Calculated properties

Formula & Case & Method & Remark & Result \\
\hline
bare (110) facet of IrO2 & etch step CF4(g) → CF3 (on 1 Ir and 1 O) + F (on 1 Ir) (CF4 breaking its C-F bond), 1.20 nm² supercell & rev-vdW-DF2//r2SCAN+rVV10 & not checked against measurements & binding energy of the reactant on the surface before reaction (negative if bound) -0.33 eV \\
Si(100)-(2×1):Cl with one Cl per dimer atom & etch step (*Si)2(*SiCl)SiCl + HCl(g) → (*Si)2SiCl2 + *SiHCl (HCl breaking the Si-Si dimer bond; biaxially strained by +2%), cell area 1.23 nm² & RPBE//r2SCAN+rVV10 & not checked against measurements & initial-state adsorption energy E_ad (negative for binding) 0.04 eV; product energy minus the sum of the isolated reactant energies 0.59 eV \\
hydroxylated α-cristobalite SiO2(101) with 4.9 single silanols per nm² & reaction O-Hf(C5H5)2Cl* + H2O → O-Hf(C5H5)2(OH)* + HCl (co-reactant's ligand exchange; following O-H* + HfCp2Cl2 → O-Hf(C5H5)2Cl* + HCl; the grafted Hf is bonded to one O of the surface), 1.63 nm² supercell & RPBE//r2SCAN+rVV10 & not checked against measurements & pre-reaction adsorption energy, negative when bound -0.30 eV; net reaction energy including product desorption, from separated reactants to separated products 0.52 eV; ΔE_rxn from the separated reactants to the adsorbed products, prior to desorption 0.72 eV; energy cost of desorbing the gaseous product from the surface -0.19 eV \\
H-terminated Si0.5Ge0.5(001)-(2×1) apart from the reaction site & reaction Si2H6(g) → SiH3* + SiH3* (dissociative adsorption) at the two atoms of one dimer (bare Si and bare Si), 2.46 nm² supercell & ωB97M-V//r2SCAN+rVV10 & not checked against measurements; one random arrangement of the alloy & pre-reaction adsorption energy, negative when bound -0.58 eV; reaction energy with the separated reactants as the zero of energy, to the product -2.77 eV \\
amorphous HfO2 surface with an F coverage of 6.7 nm⁻² & ligand transfer F* + HI → I* + HF, which hands I to a top Hf atom (originally bonded to 5 F and 1 O), 1.19 nm² supercell & ωB97M-V//r2SCAN+rVV10 & not checked against measurements; one patch of a glass that a learned potential made; the surface is metastable, as it has a lower form & binding energy of the reactant on the surface before reaction (negative if bound) -0.64 eV; reaction energy ΔE = E(separated products) − E(separated reactants) 0.21 eV \\
clean GaN (10-10) & reaction AsH3(g) → AsH2* + H* (dissociative adsorption; AsH2 goes to the Ga atom and H to the N atom) at two bonded surface atoms (bare Ga and bare N), 1.32 nm² supercell & RPBE//r2SCAN+rVV10 & not checked against measurements & pre-reaction adsorption energy, negative when bound -0.25 eV; reaction energy with the separated reactants as the zero of energy, to the product -1.90 eV \\
Ge(100)-(2×1), with one H on each dimer atom & etch step (*Ge)2(*GeH)GeH + HCl(g) → (*Ge)(*GeH)GeHCl + *GeH (HCl breaking the Ge-Ge back bond), 1.28 nm² cell & r2SCAN+rVV10 & not checked against measurements & initial-state adsorption energy E_ad (negative for binding) -0.21 eV; product energy minus the sum of the isolated reactant energies 0.14 eV \\
Ag(111) at zero adsorbate coverage & etch step NF3(g) → F (on 3 Ag) + NF2 (near the surface, with no covalent bond to it) (NF3 breaking its N-F bond), 1.15 nm² supercell & rev-vdW-DF2//r2SCAN+rVV10 & not checked against measurements & binding energy of the reactant on the surface before reaction (negative if bound) -0.11 eV \\